Computed values

AgScIr₂O₆ (space group C2/m, no. 12) by r2SCAN => formation energy -1.54 eV per atom
LaPtC₂ (space group Amm2, no. 38) by r2SCAN => formation energy -0.36 eV per atom
CsNa₅Te₃ (space group P4₂/mnm, no. 136) by HSEsol => formation energy -0.98 eV per atom
BiMoO₄ (space group P1̄, no. 2) by r²SCAN+rVV10 => formation energy -1.81 eV per atom